ωB97M-V//PBE0-D3(BJ) predicts that gaseous Mo(C2Me2)(CO)5 (C2Me2: 2-butyne) has a ground-state spin multiplicity of 1.
ωB97M-V//ωB97X-D3(BJ) gives gaseous CrCp2 (name: bis(cyclopentadienyl)chromium) a ground-state spin multiplicity of 3.
ωB97M-V//ωB97X-D3(BJ) gives gaseous NiCp⁺ (cation of: (cyclopentadienyl)nickel) a ground-state spin multiplicity of 3.
ωB97M-V//ωB97X-D3(BJ) predicts that gaseous MoH(CO)⁺ (cation of: carbonylhydridomolybdenum) has a ground-state spin multiplicity of 5.